Crystal; Symmetry; Theory; Result
MgRh4Zn2Si; P4/mmm; DFT-r2SCAN; "400–700 nm absorption cross section per volume of a sphere in water in the small-particle limit 17 μm²/μm³; 700–1350 nm absorption cross section per volume of a sphere in water in the small-particle limit 7.4 μm²/μm³"
Ta3AlN; Cmcm; DFT-r2SCAN; "C44 85.8 GPa; C55 118 GPa; C66 176 GPa"